When a C atom (in C6H7; bonded to 3 H and C) of reacted Pt(MeCp)Me3 (split into C8H13Pt (on Si) and CH3 (on Si)) on adsorbate-free Si(100) with buckled Si-Si dimers in a p(2×2) arrangement (adsorption density 0.85 nm⁻²) is calculated with r²SCAN on r²SCAN+rVV10 geometries (remark: other products may be lower), the Bader charge of C (ground state) is -0.03 e, the Bader charge of C (with the core hole, counting its charge) is -1.08 e and the adsorbate's gain of Bader electrons with the core hole (which overstates the charge transfer) is 0.20.
We ran r²SCAN on r²SCAN+rVV10 geometries on a C atom (in a molecule with no bond to the surface; bonded to 2 O and C) of intact adsorbed EtCOOH on SiO₂(101) (α-cristobalite, single SiOH: 4.9 nm⁻²) (adsorption density 0.61 nm⁻²) and found that its Bader charge of C (ground state) is 1.61 e, its Bader charge of C (with the core hole, counting its charge) is 0.48 e and its adsorbate's gain of Bader electrons with the core hole (which overstates the charge transfer) is 0.10.
We ran r²SCAN on r²SCAN+rVV10 geometries on a C atom (bonded to H and 2 N; C-N 1.33 to 1.35 Å) of intact adsorbed 1,2,4-triazole on ruthenium (0001) bearing a complete H adlayer in the fcc positions (adsorption density 0.99 nm⁻²) and found that its Bader charge of C (ground state) is 1.08 e, its Bader charge of C (with the core hole, counting its charge) is -0.26 e and its adsorbate's gain of Bader electrons with the core hole (which overstates the charge transfer) is 0.62.
When a C atom (in C2H7NSi; bonded to 3 H and N; one of 2 alike) of reacted SiH3(NMe2) (split into C2H7NSi (on Al and Ru) and 2 × H (on Ru)) on bare RuAl(110) (coverage 1.00 per nm²) is calculated with r²SCAN on r²SCAN+rVV10 geometries (remark: other products may be lower), the Bader charge of C (ground state) is 0.32 e, the Bader charge of C (with the core hole, counting its charge) is -0.81 e and the adsorbate's gain of Bader electrons with the core hole (which overstates the charge transfer) is 0.54.